{"formula": "LaZrSbO6", "sg": "P312, trigonal", "xc": "HSE06", "calculated least direct gap [eV]": 5.08}
{"formula": "γ-Cd(OH)2", "xc": "HSE06", "calculated least direct gap [eV]": 3.55}
{"formula": "CsBaAsP6", "sg": "P2_1/m, monoclinic", "xc": "PBEsol", "calculated least direct gap [eV]": 1.34}
{"formula": "LiNiIrO4", "sg": "Imma, orthorhombic", "xc": "r²SCAN+U", "calculated least direct gap [eV]": 0.25}